DFT results

According to SCAN, the Sn-Au-Ag-In compound SnAu2Ag4In5 (#8) (remark: doubtful: it includes the strain energy of another functional's geometry) has an energy of mixing from Au3Ag4In5 and Sn3Ag4In5 in the Cm structure of 32.43 meV/atom. According to PBEsol, the Sn-Au-Ag-In compound Sn2AuAg4In5 (#8) (remark: doubtful: the cell and its end members may not have kept one structure) has an energy of mixing from Au3Ag4In5 and Sn3Ag4In5 in the Cm structure of 23.66 meV/atom.